{"compound": "three-step thermal ALD of NiSi with NiCl2, SiCl4 and H2 pulses, in that order, on NiSi(111) with mixed Ni–Si termination", "system": "doses: 10 Pa for 2 s then 100 Pa for 10 s then 100 Pa for 10 s, with 5 s purges", "method": "a mean-field microkinetic model on rev-vdW-DF2 (worse than guessing on published processes)", "remark": "this model missed its lab check; growth from the precursor alone may be false; self-limited growth, off the film's composition, with solid NiCl2 favoured; not yet steady; growth may be false, as a reactant would probably just condense", "net Ni growth per cycle (100 °C) [atoms/nm²]": 0.35, "net Si growth per cycle (100 °C) [atoms/nm²]": 0.00}
{"compound": "Ni(tmeda)Cl2/purge/SiH3N(CH3)2/purge thermal ALD process for NiSi2 on NiSi2(111) (Si termination)", "system": "doses: 10 Pa for 2 s then 100 Pa for 10 s, with 5 s purges, tmeda: tetramethylethylenediamine", "method": "a mean-field microkinetic model on r2SCAN+rVV10//rev-vdW-DF2 (worse than guessing on published processes)", "remark": "this model missed its lab check; growth from the precursor alone may be false; the model has no sink for the precursor's carbon, so any that stays limits growth; some by-products' volatility is assumed; the precursor may be bound too weakly, as this method favours another spin; saturation is unsure, as dense layers rebuild the surface; self-limited growth; the amount may depend on the film's assumed reach", "net Ni growth per cycle (300 °C) [atoms/nm²]": 12, "net Si growth per cycle (300 °C) [atoms/nm²]": 25, "net Ni growth per cycle (400 °C) [atoms/nm²]": 20, "net Si growth per cycle (400 °C) [atoms/nm²]": 40}
{"compound": "thermal ALD of Ni2Si on Ni-terminated δ-Ni2Si(100) (axes b < a < c) from Ni(tmeda)Cl2, then Si2H6", "system": "doses: 10 Pa for 2 s then 100 Pa for 10 s, with 5 s purges, tmeda: tetramethylethylenediamine", "method": "a mean-field microkinetic model on RPBE//rev-vdW-DF2 (worse than guessing on published processes)", "remark": "this model missed its lab check; growth from the precursor alone may be false; the model has no sink for the precursor's carbon, so any that stays limits growth; some by-products' volatility is assumed; the precursor may be bound too weakly, as this method favours another spin; saturation is unsure, as dense layers rebuild the surface; self-limited growth, off the film's composition; the amount may depend on the film's assumed reach", "net Ni growth per cycle (400 °C) [atoms/nm²]": 20, "net Si growth per cycle (400 °C) [atoms/nm²]": 41}